DFT results

V2Fe3S4 (Cm) / r2SCAN (remark: doubtful: it includes the strain energy of another functional's geometry) / ΔE_mix vs. I4/m V5S4 and I4/m Fe5S4 -32.00 meV atom⁻¹